Computed values

band alignment (HSE06, as a correction to r²SCAN+rVV10) predicts that the (0001) surface of AlTe in P-6m2 has a lower of the electron and hole barriers from rutile TiO2 at the HSE06 level of -3.54 eV, a hole barrier Φ_h from rutile TiO2 at the HSE06 level of -3.54 eV and a HSE06 electron injection barrier from rutile TiO2 at the most stable facet of 1.38 eV.
band alignment (HSE06, as a correction to r²SCAN+rVV10) predicts that the (001) facet of Ag2Al2TeS3 in C2 (remark: from the mean of two faces 0.4 eV apart) has a lower of the electron and hole barriers from rutile TiO2 at the HSE06 level of -1.91 eV, a hole barrier Φ_h from rutile TiO2 at the HSE06 level of -1.91 eV and a HSE06 electron injection barrier from rutile TiO2 at the most stable facet of 1.14 eV.
band alignment (HSE06, as a correction to r²SCAN+rVV10) predicts that the (101) facet of CsGeBr3 in P2_12_12_1 has a lower of the electron and hole barriers from rutile TiO2 at the HSE06 level of -2.27 eV, a hole barrier Φ_h from rutile TiO2 at the HSE06 level of -2.27 eV and a HSE06 electron injection barrier from rutile TiO2 at the most stable facet of 2.58 eV.
band alignment (HSE06, as a correction to r²SCAN+rVV10) gives the (001) surface of Ag2Al2SeS3 in C2 (remark: from the mean of two faces 0.4 eV apart) a lower of the electron and hole barriers from rutile TiO2 at the HSE06 level of -1.69 eV, a hole barrier Φ_h from rutile TiO2 at the HSE06 level of -1.69 eV and a HSE06 electron injection barrier from rutile TiO2 at the most stable facet of 1.26 eV.